{"compound": "filled β-Mn-type Mo3Ni2N", "system": "structure optimized with r2SCAN", "method": "PBEsol + Boltzmann transport with a constant mean free path", "remark": "the same calculation in r2SCAN missed its lab check; may not be converged", "low-field Hall coefficient R_0 at T = 295 K [×10⁻¹⁰ m³/C]": 0.743}
{"compound": "KAu4In2", "space_group": "I4/mcm", "system": "structure optimized with r2SCAN", "method": "r²SCAN with spin–orbit coupling + Boltzmann transport with a constant relaxation time", "remark": "the same calculation in r2SCAN missed its lab check on Hall coefficients for a constant mean free path; so anisotropic that a polycrystal's value can lie far from the mean", "normal Hall coefficient at 295 K (low field along a, negative for n-type conduction) [×10⁻¹⁰ m³/C]": -0.871, "ordinary weak-field Hall coefficient at 295 K with the field along the c axis (negative for electron-like carriers) [×10⁻¹⁰ m³/C]": 10.3, "orientation-averaged normal Hall coefficient at 295 K (low field, negative for n-type conduction) [×10⁻¹⁰ m³/C]": 2.85}